DFT results

HSE run on GaN, palladium incorporated on the gallium sublattice, charge -1, spin 1, about Cs symmetry, nucleus: N with 3 Ga at 1.91 Å and 1 Pd at 2.14 Å, 2.14 Å from the atom with the most spin finished: isotropic part of the nitrogen-14 hyperfine tensor = 17.3 MHz, ¹⁴N dipolar HFCC A_dip (A∥ = A_iso + 2A_dip) = 4.80 MHz, ¹⁴N NQCC = 0.29 MHz, quadrupole asymmetry parameter = 0.32, N↑ − N↓ in the atom's Voronoi cell = 0.206 electrons, site-projected net spin of s character (PAW sphere) = 0.014 electrons
r2SCAN on HSE06 geometries run on wurtzite AlN (P63mc), S on N's site next to a vacancy of Al, charge 0, spin 1, about Cs symmetry, nucleus: N with 4 Al at 1.89 to 1.90 Å, 2.9 Å from the atom with the most spin, mean of 2 alike, the higher in isotropic coupling's size of 2 such (remark: in a test radical the isotropic part was over 25% off the all-electron value) finished: isotropic part of the nitrogen-14 hyperfine tensor = 2.50 MHz, ¹⁴N dipolar HFCC A_dip (A∥ = A_iso + 2A_dip) = 1.24 MHz
PBEsol on HSE06 geometries run on cubic BN, hydrogen interstitial neighboring magnesium incorporated on the boron sublattice, charge +1, spin 1/2, about Cs symmetry, nucleus: N with 4 B at 1.55 to 1.57 Å, 2.36 Å from the atom with the most spin (remark: probably depends on the cell's size) finished: isotropic part of the nitrogen-14 hyperfine tensor = 2.03 MHz, ¹⁴N dipolar HFCC A_dip (A∥ = A_iso + 2A_dip) = 2.58 MHz, ¹⁴N NQCC = 0.35 MHz, N↑ − N↓ in the atom's Voronoi cell = 0.041 electrons